AlIn4N5 [Imm2] (uniaxial strain ∥ [010]: +2.4%, transverse dimensions constant) was studied in r2SCAN meta-GGA (remark: without LO-TO splitting), where its highest zone-center phonon frequency equals 652 cm⁻¹. Br2CdFTl [P21/m] was studied in r2SCAN+rVV10 (remark: without LO-TO splitting), where its highest zone-center phonon frequency equals 334 cm⁻¹. Within DFT (PBEsol), BaO3Pt [Cmcm] (remark: without LO-TO splitting) is found to have a highest zone-center phonon frequency of 572 cm⁻¹. Within HSE06 hybrid DFT, Ni2AuSn2 [P3m1] (at 3 GPa) (remark: without LO-TO splitting) is found to have a highest zone-center phonon frequency of 248 cm⁻¹. Within r2SCAN+D3(BJ), Sb4Se3 [R-3m] (-1% [1-100] uniaxial strain) (remark: without LO-TO splitting) is found to have a highest zone-center phonon frequency of 202 cm⁻¹. Within r2SCAN meta-GGA, Ag2S2Sr [I41/amd] (-1% [110] uniaxial strain) (remark: without LO-TO splitting) is found to have a highest zone-center phonon frequency of 338 cm⁻¹. Hg6S3Se2Te [R3m] was studied in DFT (PBEsol) (remark: without LO-TO splitting), where its highest zone-center phonon frequency equals 269 cm⁻¹. Within r2SCAN meta-GGA, Cu2NiSc3 [Cmmm] (external pressure of 8 GPa) (remark: without LO-TO splitting) is found to have a highest zone-center phonon frequency of 266 cm⁻¹.